Simulation summary

HfZr2B6 (R-3m) by PET-OMAD-S (machine-learned potential) -> formation energy per atom -1.07 eV per atom